DFT results

At the DFT (PBEsol) level, Ru3IrDy2Si4 [C222] shows a density of states within about 0.4 eV of the Fermi level of 1.248 states/eV per atom, a spin polarisation near the Fermi level of -63.63 % and a largest spin moment on one atom of 4.659 μB. According to LAK, NiB [Cmcm] has a density of states within about 0.4 eV of the Fermi level of 0.288 states/eV per atom. At the DFT (PBEsol) level, Ta5C2N3 [P-6m2] shows a density of states within about 0.4 eV of the Fermi level of 0.433 states/eV per atom. According to HSE06 hybrid DFT, a neutral nickel-on-copper antisite (next to 8 Al, 5 Cu and 1 Ni) in Al6Cu3Ni2Pt [P4mm] (48-atom cell) has a density of states within about 0.4 eV of the Fermi level of 0.197 states/eV per atom.